Calculated properties

Q: What does PET-OMAD-S (machine-learned potential) give for rock salt RbF?
A: The longitudinal wave speed c_L in a polycrystal is 3.513 km/s, the polycrystalline shear wave velocity is 1.949 km/s and the Debye temperature from elastic wave velocities is 230.3 K.
Experiment gives it a longitudinal speed of sound of 3.42 km/s (rock salt, polycrystal), a transverse speed of sound of 1.828 km/s (rock salt, 295 K, Hill average of single-crystal constants, ultrasonic pulse) and a Debye temperature of 224 K (from elastic constants).

Q: What does LDA give for rock salt SnSe [#225]?
A: The longitudinal wave speed c_L in a polycrystal is 4.019 km/s, the polycrystalline shear wave velocity is 2.247 km/s and the Debye temperature from elastic wave velocities is 252.2 K.
As measured, SnSe (Pnma) has a longitudinal speed of sound of 2730 m/s (ultrasonic pulse echo) and a transverse speed of sound of 1250 m/s (ultrasonic pulse echo). As measured, SnSe (orthorhombic distorted rock salt, Pnma) has a Debye temperature of 188 K (300 K).